First-principles data

BaLaF5 (P4/mmm); r2SCAN; wavenumber of the most intense infrared band: 175 1/cm; integrated molar absorption coefficient of the strongest IR band: 623 km/mol; total IR intensity: 1978 km/mol; highest polar longitudinal optical phonon frequency: 425 1/cm
GaSeF (Pnnm); r²SCAN+rVV10 and r²SCAN; wavenumber of the most intense infrared band: 237 1/cm; integrated molar absorption coefficient of the strongest IR band: 153 km/mol; total IR intensity: 683 km/mol; highest polar longitudinal optical phonon frequency: 640 1/cm
AgCrZrS4 (Imma); r²SCAN and PBEsol+U; wavenumber of the most intense infrared band: 160 1/cm; integrated molar absorption coefficient of the strongest IR band: 744 km/mol; total IR intensity: 3735 km/mol; highest polar longitudinal optical phonon frequency: 369 1/cm
Ho3GaS6 (Cmc2_1); r2SCAN; wavenumber of the most intense infrared band: 210 1/cm; integrated molar absorption coefficient of the strongest IR band: 780 km/mol; total IR intensity: 4110 km/mol; highest polar longitudinal optical phonon frequency: 384 1/cm
SrFe(SeO4)2 (P-1); r²SCAN+U and HSE06; wavenumber of the most intense infrared band: 849 1/cm; integrated molar absorption coefficient of the strongest IR band: 973 km/mol; total IR intensity: 4961 km/mol; highest polar longitudinal optical phonon frequency: 914 1/cm
TlCu2O2 (Imma); r²SCAN and HSE06; wavenumber of the most intense infrared band: 458 1/cm; integrated molar absorption coefficient of the strongest IR band: 620 km/mol; total IR intensity: 1802 km/mol; highest polar longitudinal optical phonon frequency: 665 1/cm
Ba2CoMoO6 (Fm-3m); r²SCAN+U and HSE06; wavenumber of the most intense infrared band: 343 1/cm; integrated molar absorption coefficient of the strongest IR band: 4059 km/mol; total IR intensity: 11723 km/mol; highest polar longitudinal optical phonon frequency: 708 1/cm
LuCu2O4 (C2/c); r²SCAN and PBEsol+U; wavenumber of the most intense infrared band: 594 1/cm; integrated molar absorption coefficient of the strongest IR band: 710 km/mol; total IR intensity: 3508 km/mol; highest polar longitudinal optical phonon frequency: 664 1/cm